| compound | symmetry | system | theory | remark | result |
|---|---|---|---|---|---|
| low quartz (silica) | - | germanium-carbon pair (Ge<sub>Si</sub>–C<sub>Si</sub>), net spin 1 μB at charge +1 and 0 μB at charge 0 | r²SCAN | such energies were too low in their lab check | vertical PL energy, conduction band electron captured by the defect at q = +1 3.86 eV; vertical photoionisation energy for hole release from charge state +1 2.75 eV |
| β-silicon nitride | - | hydrogen-vacancy pair (H<sub>i</sub>–V<sub>N</sub>), on the N site with 3 Si neighbours at a mean 1.74 Å, net spin 1 μB at charge -1 and 0 μB at charge -2, in a metastable form at charge -1 | HISS | one charge is never the lowest (negative U); such values missed their lab check | vertical PL energy, conduction band electron captured by the defect at q = -1 1.59 eV; vertical defect-to-conduction-band transition energy, initial charge -2 3.81 eV; vertical PL energy, valence band hole captured by the defect at q = -2 2.81 eV; vertical photoionisation energy for hole release from charge state -1 5.03 eV |
| monoclinic hafnium oxide | P2<sub>1</sub>/c | hydrogen-calcium pair (H<sub>i</sub>–Ca<sub>Hf</sub>), net spin 0 μB at charge +1 and 1 μB at charge 0, in a metastable form at charge 0 | HISS | one charge is never the lowest (negative U); such values missed their lab check | vertical PL energy, conduction band electron captured by the defect at q = +1 0.16 eV |
| bixbyite In2O3 | Ia-3 | interstitial N, net spin 2 μB at charge +1 and 1 μB at charge 0 | HISS | the host also self-traps holes; such values missed their lab check | vertical PL energy, valence band hole captured by the defect at q = 0 1.42 eV |
| beta-gallium oxide | C2/m | phosphorus-for-oxygen substitution, on the O site with 3 Ga neighbours at a mean 1.91 Å, net spin 1 μB at charge 0 and 0 μB at charge -1 | r²SCAN | one charge is never the lowest (negative U); the host also self-traps holes; such energies were too low in their lab check | vertical PL energy, valence band hole captured by the defect at q = -1 0.98 eV |
| diamond cubic Si | Fd-3m | Bi on Si's site next to Bi on Si's site, net spin 0 μB at charge +2 and 1 μB at charge +1 | HISS | one charge is never the lowest (negative U); the pair isn't bound at some charges; such values missed their lab check | vertical PL energy, conduction band electron captured by the defect at q = +2 0.33 eV; vertical defect-to-conduction-band transition energy, initial charge +1 0.35 eV; vertical PL energy, valence band hole captured by the defect at q = +1 1.06 eV; vertical photoionisation energy for hole release from charge state +2 1.09 eV |
| baddeleyite (zirconia) | - | iridium-for-zirconium substitution, net spin 1 μB at charge -2 and 0 μB at charge -3 | r²SCAN | one charge is never the lowest (negative U); the host also self-traps holes; such energies were too low in their lab check | vertical PL energy, valence band hole captured by the defect at q = -3 2.35 eV; vertical photoionisation energy for hole release from charge state -2 3.87 eV |